orthorhombic rhodium germanide, (101)-oriented surface, top layer Ge, then Ge and 2 Rh by r2SCAN meta-GGA → Δz of surface Ge (positive away from the slab center) -0.10 Å
Fe5Co (P-3m1), (10-10) surface, ending in 2 Fe over FeCo by r2SCAN meta-GGA → Δz of surface Fe (positive away from the slab center) -0.06 Å
CrNb4S8 (P63/mmc), (0001) surface, ending in half a plane of Cr over 4 S by r2SCAN meta-GGA → Δz of surface Cr (positive away from the slab center) -0.15 Å
BaBi2Se4 (No. 63), (130)-oriented surface, top layer BaSe, then 2 Se by r2SCAN+rVV10 → Δz of surface Se (positive away from the slab center) 0.27 Å, Δz of surface Ba (positive away from the slab center) -0.16 Å